At the PBEsol level, the (11-20) surface plane of CrTiC<sub>2</sub> in R-3m (thickness t = 7.3 Å) (remark: doubtful) shows a mean nearest-neighbour distance of 1.965 angstrom, a z<sub>max</sub> − z<sub>min</sub> of the slab's atomic positions of 6.009 angstrom and a shortest nearest-neighbor distance of 1.851 angstrom. At the PBEsol level, a neutral carbon-site vacancy (VC) in Zr<sub>3</sub>CN in R32 (30-atom supercell) shows a DOS near E<sub>F</sub> (about ±0.4 eV) of 0.614 states/eV per atom. At the PBE level, the (010) surface plane of SiO<sub>2</sub> in Pna2<sub>1</sub> (thickness t = 10.7 Å) shows a surface formation energy of 1.89 J/m2. When SiO2 (amorphous) is measured, the mean surface energy is 0.26 J/m² (296 K, total surface energy, anhydrous, heat of solution). At the PBE level, the (100) surface plane of NiPdB in Pmn2<sub>1</sub> (thickness t = 6.1 Å) shows a DOS near E<sub>F</sub> (about ±0.2 eV) of 0.573 states/eV per atom.